Computed values

crystal	case	method	remark	decadic logarithm of the rate coefficient in s⁻¹ for reaction out of the adsorbed state at 250 °C
amorphous SiO$_2$ with 4.1 OH per 100 Å² of surface	reaction O-[C3H9Si]* + Hf(NEtMe)4 → O-Hf(NEtMe)3* + [C3H9Si]NEtMe (Hf(NEtMe)4 = tetrakis(ethylmethylamido)hafnium) at a full inhibitor layer of (dimethylamino)trimethylsilane (bound by SiMe3(NMe2) + H* → SiC3H9* + C2H7N; 2.8 per nm²), A = 1.45 nm², P = 10 Pa	transition-state theory on optB88-vdW//r²SCAN+rVV10	not checked against measurements; a higher saddle may lie on the way; from a constrained structure, not a true saddle; one patch of a glass that a learned potential made; the slab has a lower form; with estimated vibrations	-17.4